{"formula": "gaseous IrCp(CO)(PH3)", "case": "name: carbonyl(cyclopentadienyl)(phosphine)iridium", "xc": "ωB97M-V//ωB97X-D3(BJ)", "remark": "not checked against measurements; the ion is at best metastable", "VDE (anion) [eV]": 0.99}
{"formula": "gaseous PtBr4", "case": "name: platinum tetrabromide", "xc": "ωB97M-V//ωB97X-D3(BJ)", "remark": "not checked against measurements", "VDE (anion) [eV]": 5.15}
{"formula": "gaseous TaCl", "case": "name: tantalum monochloride", "xc": "B2GP-PLYP-D3(BJ)//ωB97X-D3(BJ)", "remark": "not checked against measurements; spin-contaminated; not a one-electron transition, so may not be a spectrum's first strong band", "VDE (anion) [eV]": 1.38}
{"formula": "gaseous GaMe3(OMe2)", "case": "name: (dimethyl ether)trimethylgallium", "xc": "B2GP-PLYP-D3(BJ)//ωB97X-D3(BJ)", "remark": "not checked against measurements; the ion is at best metastable", "vertical electron detachment energy of the weakly bound anionic fragment complex [eV]": 0.70}
{"formula": "gaseous ZnEtI", "case": "name: ethyliodozinc", "xc": "B2GP-PLYP-D3(BJ)//ωB97X-D3(BJ)", "remark": "not checked against measurements; probably a little low, as the bonds to iodine come out too short", "VDE (anion) [eV]": 1.35}
{"formula": "gaseous HfBr(NMe2)3", "case": "name: bromotris(dimethylamido)hafnium", "xc": "PBE0-D3(BJ)//ωB97X-D3(BJ)", "remark": "not checked against measurements; the ion is at best metastable", "VDE (anion) [eV]": 1.00}
{"formula": "gaseous C3F3", "case": "name: trifluoropropargyl radical", "xc": "B2GP-PLYP-D3(BJ)//ωB97X-D3(BJ)", "remark": "not checked against measurements; spin-contaminated", "VDE (anion) [eV]": 3.03}
{"formula": "gaseous MnMe(CO)3", "case": "name: tricarbonyl(methyl)manganese", "xc": "PBE0-D3(BJ)//ωB97X-D3(BJ)", "remark": "not checked against measurements; the double hybrid and the other functionals disagree", "VDE (anion) [eV]": 2.12}